First-principles data

1. Hg₃AsSe₄Br (No. 186): HSE06+D3 volume 26.2 Å³ per atom
2. Mg₄Mn₃Ni₆Sb₇ (No. 146): r2SCAN meta-GGA volume 18.6 Å³ per atom
3. NaLiZr₂S₅ (No. 12): r2SCAN+rVV10 net moment 0.00 μB per atom
4. NdAsO4 (I41/a): r2SCAN meta-GGA volume 12.7 Å³ per atom